DFT results

* P-4m2 HgCdTe2(100) [zincblende (110)] on Fddd Sc2Te3(001): r²SCAN+rVV10 ideal work of separation 0.343 J/m², minimum distance across the interface d_min 2.90 angstrom, potential step due to the interface dipole -0.240 eV
* HfSiO4(110) (I4_1/amd)/AgAlTe2(110) (I-42d) interface: r²SCAN+rVV10 ideal work of separation 0.587 J/m², minimum distance across the interface d_min 1.80 angstrom, potential step due to the interface dipole -0.193 eV
* SnO2(101) (P4_2/mnm)/MgB9N(0001) (R-3m) interface: r²SCAN+rVV10 ideal work of separation 2.90 J/m², minimum distance across the interface d_min 1.41 angstrom, potential step due to the interface dipole 0.970 eV
* RbF(100) (Fm-3m)/Cu2ZnGeSe4(001) (I-42m) interface: r²SCAN+rVV10 ideal work of separation 0.413 J/m², minimum distance across the interface d_min 2.09 angstrom, potential step due to the interface dipole -2.06 eV
* Fm-3m CaS(100) on Ibam SiSe2(110): r²SCAN+rVV10 ideal work of separation 0.195 J/m², minimum distance across the interface d_min 3.45 angstrom, potential step due to the interface dipole -0.0383 eV
* P-6m2 NbN(10-10) on Fm-3m SrTe(100): r²SCAN+rVV10 (remark: this method failed a lab check: work of separation) ideal work of separation 0.582 J/m²
* TiN(100) (Fm-3m)/CrB(111) (Cmcm) interface, fit 3: r²SCAN+rVV10 ideal work of separation 2.43 J/m², minimum distance across the interface d_min 2.22 angstrom, junction contact potential -2.37 eV
* GeTe(111) (Fm-3m)/Ca2AsI(0001) (R-3m) interface: r²SCAN+rVV10 ideal work of separation 0.253 J/m², minimum distance across the interface d_min 3.76 angstrom, potential step due to the interface dipole -0.431 eV